Computed values

* corundum-type Ga2O3, Se-on-O substitution, with the pure elements as reservoirs: HSE06 hybrid DFT (remark: an unsure finite-size correction; not checked against measurements) formation energy with Fermi level at valence band top (charge +6) -4.75 eV